Computed values

We ran r2SCAN on the (10-10) Sc3Ni2Zn3 surface in P-62m (terminated by Zn over Ni and, on the other side, terminated by ScZn over Zn) and found that its average surface energy is 1.53 J m⁻² and its directionally averaged mean tensile surface stress f is 0.5 N/m.
When the (001) manganese(II) pyroarsenate surface in C2/m (terminated by half a layer of Mn over 2 O, from the bulk band edges) is calculated with HSE06, the ionisation energy is 7.16 eV.